formula; space group; method; calculated energy gap [eV]
Cd2Cl5(CN); Cm, #8; HSE06; 3.68
Li2CuP; Cmcm, #63; HSE06; 0.48